DFT results

single gas-phase pair of neutral Xe and Ta atoms, for the lowest-energy unrestricted determinant found by scalar-relativistic Hartree-Fock (remark: unlike r2SCAN's) → number of spin-up minus spin-down electrons with the atoms 0.5 Å apart 3, number of spin-up minus spin-down electrons with the atoms 0.9 Å apart 3, number of spin-up minus spin-down electrons with the atoms 1 Å apart 3, number of spin-up minus spin-down electrons with the atoms 1.3 Å apart 5, number of spin-up minus spin-down electrons with the atoms 1.4 Å apart 5, number of spin-up minus spin-down electrons with the atoms 1.5 Å apart 5
an isolated pair of neutral C and Sr atoms, lowest electronic state found, spin-unrestricted by scalar-relativistic r2SCAN → number of spin-up minus spin-down electrons with the atoms 0.45 Å apart 0.00, number of spin-up minus spin-down electrons with the atoms 0.5 Å apart 0.00, number of spin-up minus spin-down electrons with the atoms 0.6 Å apart 0.00, number of spin-up minus spin-down electrons with the atoms 0.7 Å apart 0.00, number of spin-up minus spin-down electrons with the atoms 0.8 Å apart 0.00, number of spin-up minus spin-down electrons with the atoms 0.9 Å apart 0.00
cyclo[C(CH2CH3)CHCH(O)CHCH] surface species on ruthenium (10-11) by rev-vdW-DF2 (remark: this method missed its lab check) → formation energy relative to CH4(g), H2O(g) and H2(g) 4.75 eV
a-InGaZnO4 model prepared by cooling at 270 K/ps, O atom (bonded to 1 In, 1 Ga and 1 Zn; 3.27 Å from the defect) at an O vacancy holding two H (charge +2; as one H on metal and a hydroxyl; the missing O was bonded to 2 Ga and 1 Zn; nearest metals Ga at 1.8 Å, Zn at 1.9 Å, Ga at 2.4 Å, In at 2.8 Å and Zn at 3.6 Å) by LAK on r2SCAN geometries (remark: such values missed their lab check; a learned potential made the glass; includes a lasting rearrangement of the glass) → NQCC C_Q for ¹⁷O 4.10 MHz
F/Si(110) at a coverage of one F on every top-layer Si atom, etch step (*Si)(*SiF)2SiF + MeOH(g) → (*Si)(*SiF)2Si(OCH3) + HF(g) (MeOH replacing F), 1.25 nm² surface cell by HSE06-D3(BJ)//r2SCAN+rVV10 (remark: not checked against measurements) → adsorption energy E_ads before reaction (negative = exothermic) -0.45 eV, net energy change from isolated reactants to isolated products 0.06 eV, ΔE (separated reactants → adsorbed products) 0.17 eV, desorption energy E_des of the volatile product -0.11 eV
ligand-transfer intermediate in the gas-phase reaction MoBr4 + BH3 → MoHBr3 + BH2Br, total spin 1, having the pre-existing bonds as well as the new ones by PBE0-D3(BJ)//ωB97X-D3(BJ) (ωB97X-V for some structures) (remark: not checked against measurements) → ΔH_298 with respect to the isolated reactants -87.1 kJ mol⁻¹
near-interfacial V_O in an amorphous Al2O3/InGaZn4O7 bilayer, both layers amorphous, a-Al2O3 side, 4.1 Å from interface 1, site with 3 Al nearest neighbors by HSE06 (remark: one site in one model; one charge is only metastable; not converged with the cell's size; this method missed its lab check; includes rebonding) → vertical CTL (0 → +1) referenced to the VBM of a-InGaZn4O7 1.25 eV, ionic relaxation energy in charge state +1 after a vertical transition from charge state 0 1.65 eV, mass-weighted displacement ΔQ between charge states +1 and 0 4.0 amu^½ Å
LuPdGa (Pnma), r2SCAN structure, axes b < a < c by r2SCAN + SOC → ballistic conductance per unit area across the (001) plane 0.379 ×10¹⁵ S/m², ballistic conductance per unit area across the (100) plane 0.586 ×10¹⁵ S/m², ballistic conductance per unit area across the (010) plane 0.555 ×10¹⁵ S/m², ballistic conductance per unit area across the (110) plane 0.601 ×10¹⁵ S/m², ballistic conductance per unit area across the (101) plane 0.534 ×10¹⁵ S/m², ballistic conductance per unit area across the (011) plane 0.520 ×10¹⁵ S/m²
the reaction O3* → O2* + O* on Rh(111) precovered with 6.0 Cl per nm², 1.01 nm² cell by RPBE//rev-vdW-DF2 (remark: not checked against measurements; an adsorbed state may be short-lived; it may split as it lands) → reaction energy E_rxn, non-interacting separate adsorbates -1.99 eV
elementary step MoOCl4* + * → MoCl4* + O* on Mo(111) by optB88-vdW//rev-vdW-DF2 (remark: the same calculation in rev-vdW-DF2 missed its lab check; it probably has a faster way to split; only an estimate, as no saddle converged; a reactant or product has no intact minimum) → transition-state energy referenced to the vapour-phase reactant -6.12 eV
(110) face of germanium capped with hydrogen atoms, reaction SiHCl3(g) + H* → SiHCl2* + HCl(g) (exchange with a surface group; the two bonds swap partners) at a surface Ge atom, 1.36 nm² surface cell by transition-state theory on ωB97M-V//r2SCAN+rVV10 with a CCSD(T) cluster correction (remark: not checked against measurements) → decadic logarithm of the rate per available site in 1/s, from the gas phase over the barrier, at 1 Torr and 300 °C -17.9, decadic logarithm of the rate per available site in 1/s, from the gas phase over the barrier, at 1 Torr and 400 °C -14.9, decadic logarithm of the rate per available site in 1/s, from the gas phase over the barrier, at 1 Torr and 500 °C -12.7, log₁₀ of the first-order rate constant for reaction from the adsorbed state, in s⁻¹, at 300 °C -9.2, log₁₀ of the first-order rate constant for reaction from the adsorbed state, in s⁻¹, at 400 °C -6.0, log₁₀ of the first-order rate constant for reaction from the adsorbed state, in s⁻¹, at 500 °C -3.5
GaN (P63mc), Na on Ga's site at the threading screw (c-type) dislocation, Burgers vector [0001], line along [0001], lowest core structure found, one defect per 10.4 Å of line by r2SCAN (remark: this method missed its lab check in Si) → dislocation binding energy for a Fermi level 1.02 eV above the valence band maximum, positive if attractive 3.46 eV, dislocation binding energy for a Fermi level 2.25 eV above the valence band maximum, positive if attractive 1.86 eV